{"formula": "Cu7IrAl8O16", "sg": "C2/m, no. 12", "case": "dopants close together", "xc": "DFT (PBEsol)", "net spin moment of the cell [μB]": 2, "largest spin moment on one atom [μB]": 0.568}
{"formula": "Sc6GeTe5", "sg": "C2/m, no. 12", "xc": "r2SCAN meta-GGA", "volume [Å³ per atom]": 25}